We ran r2SCAN+rVV10 on a neutral Br vacancy (V_{Br}) in a sheet of PtSe2Br2 (20-atom host supercell) and found that its net spin magnetic moment per cell is 1 μ_B and its maximum local spin moment is 0.367 μ_B.

We ran PBEsol on a (1 0 0)-oriented surface of ordered In0.5Al0.5P0.5As0.5 [Pmm2, #25] (slab thickness = 10.2 Å) and found that its IP is 5.2 eV.

When a (1 1 0)-oriented surface of Ca5RhPd4 intermetallic [P4/mmm, #123] (slab thickness = 9.9 Å) is calculated with MVS, the vacuum work function is 3.1 eV.

We ran PET-OMat-S (machine-learned potential) on scandium manganese nickel oxide (Sc2MnNiO6) [P2_1/c, #14] (remark: not the ground state) and found that its average volume per atom is 10 A^3/atom.